B3LYP+D3(BJ)-ATM run on zinc metasilicate (ZnSiO3) [No. 12], nitrogen-on-oxygen substitution (next to 2 Si and 1 Zn), 1 in 18 finished: calculated gap between filled and empty levels = 3.398 eV, net spin moment of the cell = 1 μB, largest spin moment on one atom = 0.625 μB